Formula & Space group & Case & Theory & Remark & ⟨σ$_{∥}$⟩ (tension positive) [GPa] \\
\hline
PdAu$_{2}$In$_{3}$ & Cmmm, orthorhombic & -2% biaxial strain in the (100) plane & r2SCAN & - & -2.379 \\
alpha-silicon nitride & P31c, trigonal & +2.4% biaxial strain in the (0001) plane, other dimensions held & PBE & - & 11.89 \\
Sn$_{2}$GeSeTe$_{2}$ & P-3m1, trigonal & +0.8% biaxial strain in the (0001) plane & BLYP & - & 0.536 \\
copper(II) sulfide & P4$_{2}$/mmc, tetragonal & +3% biaxial strain in the (001) plane & PBEsol & doubtful & 2.998 \\
ordered Hf$_{0.25}$Ti$_{0.75}$O$_{2}$ & Cm, monoclinic & -1.5% biaxial strain in the (100) plane, other dimensions held & PBE & - & -6.240 \\
CrPt2CoO4 & C2/m & +1.5% biaxial strain in the (001) plane, other dimensions held & PBEsol & - & 9.074 \\
ZnAl2O4 spinel & Fd-3m & -2.4% biaxial strain in the (001) plane, other dimensions held & PBE & - & -11.22 \\
LaYAl$_{2}$O$_{6}$ & R32, rhombohedral & -1% biaxial strain in the (10-10) plane & MACE-MPA-0 (machine-learned potential) & - & -4.223 \\
CdSnO3 & C2/m & -2% biaxial strain in the (001) plane & r2SCAN & - & -3.225 \\
BaCaLuAsO6 & P42/mmc & +2% biaxial strain in the (001) plane, other dimensions held & PBE & - & 6.423 \\
CuSe & Cmcm & -1.6% biaxial strain in the (001) plane & PBEsol & doubtful & -3.574 \\
rhombohedral rubidium germanium iodide & R3m, rhombohedral & +3% biaxial strain in the (10-10) plane & vdW-DF-cx & - & 0.694 \\
ordered Ge$_{1.5}$Si$_{1.5}$N$_{4}$ & P-6, hexagonal & +1.5% biaxial strain in the (0001) plane & PBEsol & - & 6.826 \\
ordered Hf$_{0.5}$Zr$_{0.25}$Ti$_{0.25}$O$_{2}$ & P-42m, tetragonal & -3% biaxial strain in the (001) plane & PBE & - & -14.14 \\
TaSbO5 & P2/m & +0.8% biaxial strain in the (001) plane & AM05 & - & 1.978 \\
YAl$_{3}$O$_{6}$ & C2/m, monoclinic & -2.4% biaxial strain in the (001) plane & r2SCAN & - & -9.149 \\